Simulation summary

| compound | space group | theory | bulk elastic modulus [GPa] |
|---|---|---|---|
| rhombohedral Al2TeSe | No. 160 | PET-OMat-S+D3(BJ) (machine-learned potential) | 28 |
| trigonal indium aluminum phosphide (InAlP2) | No. 156 | PET-OMat-S (machine-learned potential) | 69 |